Simulation summary

Calculations on cubic ordered Mg<sub>0.125</sub>Zn<sub>0.875</sub>Se (F-43m) with hybrid DFT (HSE06) yield a calculated E<sub>g</sub>^SOC of 2.28 eV, a ρ<sub>calc</sub> of 4.91 g cm⁻³ and a formation energy with respect to competing phases of 8 meV atom⁻¹.
With r2SCANh, we obtain for rhombohedral Bi<sub>2</sub>O<sub>3</sub> (R-3c) a calculated E<sub>g</sub>^SOC of 3.04 eV and a formation energy with respect to competing phases of 53 meV atom⁻¹. As measured, Bi2O3 (P21/c) has a band gap of 2.8 eV (approximate).
With r2SCANh, we obtain for monoclinic Na<sub>6</sub>Cu<sub>3</sub>Ti<sub>2</sub>GeO<sub>12</sub> (C2/m) a calculated E<sub>g</sub>^SOC of 2.53 eV, a ρ<sub>calc</sub> of 4.58 g cm⁻³ and a formation energy with respect to competing phases of 50 meV atom⁻¹.
Calculations on tetragonal Pb<sub>4</sub>MnTi<sub>3</sub>O<sub>12</sub> (I4mm) with hybrid DFT (HSE06) yield a calculated E<sub>g</sub>^SOC of 2.19 eV.
With derived from HSE06 and from r2SCAN's bands fitted to HSE06's (with spin-orbit coupling), we obtain for monoclinic PbS<sub>2</sub> (P2) (temperature: 300, bands: hse06, carriers: holes, doping: 19) a calculated E<sub>g</sub>^SOC of 0.79 eV.
Calculations on monoclinic K<sub>2</sub>CuCdSiAs<sub>3</sub> (Pm) (gap: HSE06, wavelength: 589, thickness: 500) with HSE06 (with r2SCAN's spin-orbit coupling added) yield a calculated E<sub>g</sub>^SOC of 0.80 eV and a calculated offset of the smallest direct gap above the band gap in the presence of spin-orbit interaction of 0.00 eV.
Calculations on TiSn7O16 (Cmmm) with hybrid DFT (HSE06) yield a calculated E<sub>g</sub>^SOC of 3.24 eV.
Calculations on trigonal CaTa<sub>3</sub>ON<sub>5</sub> (P3<sub>1</sub>) with hybrid DFT (HSE06) yield a calculated E<sub>g</sub>^SOC of 3.07 eV and a formation energy with respect to competing phases of 73 meV atom⁻¹.
With r2SCAN's bands with HSE06's correction to the gap (with spin-orbit coupling), we obtain for Cu4MgNb2Te8 (I-4m2) (temperature: 600, carriers: holes, doping: 19) a calculated E<sub>g</sub>^SOC of 1.41 eV.
Calculations on BaSbTe3 (P212121) (temperature: 900, carriers: holes, doping: 19) with r2SCAN's bands with HSE06's correction to the gap (with spin-orbit coupling) yield a calculated E<sub>g</sub>^SOC of 0.76 eV.
Calculations on trigonal Ga<sub>4</sub>Ge<sub>2</sub>As<sub>4</sub>H<sub>5</sub>BrCl<sub>4</sub> (P3m1) (gap: HSE06, wavelength: 589, thickness: 500) with HSE06 (with r2SCAN's spin-orbit coupling added) yield a calculated E<sub>g</sub>^SOC of 1.26 eV and a calculated offset of the smallest direct gap above the band gap in the presence of spin-orbit interaction of 0.00 eV.
Calculations on rhombohedral ordered CdZr<sub>0.125</sub>Ti<sub>0.875</sub>O<sub>3</sub> (R3) with r2SCANh yield a calculated E<sub>g</sub>^SOC of 3.98 eV, a ρ<sub>calc</sub> of 6.20 g cm⁻³ and a formation energy with respect to competing phases of 36 meV atom⁻¹.